First-principles data

With rev-vdW-DF2 on r2SCAN+rVV10 geometries, we obtain for one CH4 molecule in hydrogenated amorphous silicon, with 10% H (modelled as H12Si108) (at one cell's bottleneck, in a ring of 16 Si atoms, centred 1.46 Å from the nearest atom of the undisturbed glass, closest contact H to H 1.82 Å) (remark: not checked against measurements; a learned potential made the glass) a barrier to permeation (highest point of the easiest path through the glass, relative to the free gas) of 2.07 eV and a barrier to diffusion (highest point of the easiest path through the glass, relative to the lowest site) of 1.83 eV. Calculations on the etch step (*O)3Si(CH3) + HF(g) + HF(g) → (*O)2SiF(CH3) + *OH + HF(g) (HF breaking the Si-O back bond, with a second HF as the proton's relay) on a-SiO2 (4.1 Si-CH3/nm²) (initial d(Si-O) = 1.62, 1.64, 1.67 Å and d(Si-C) = 1.85 Å at the reacting Si, 1.62 Å bond broken, cell area 1.45 nm²) with HSE06-D3(BJ)//r2SCAN+rVV10 with a ωB97M-V cluster correction (remark: not checked against measurements; a better way to the gas may need less; may include the release of crowding strain; one patch of a glass that a learned potential made; one site of one small amorphous model) yield a desorption energy of the gaseous product of 0.34 eV.